A surface Al atom (bonded to 5 O, and to O of the adsorbate; 1.9 Å below the adsorbate-free surface's top heavy atom) beside intact adsorbed tBuCOOH on Al₂O₃ (amorphous, 7.2 surface OH per nm²) (coverage = 0.90/nm2) was studied in r²SCAN+rVV10 (remark: one small patch, and a learned potential made the glass; the surface is metastable, as it has a lower form), where its minimum Al–O bond length equals 1.83 Å, its largest bond length d(Al–O) equals 2.11 Å and its bond length between surface Al and adsorbate O equals 1.93 Å.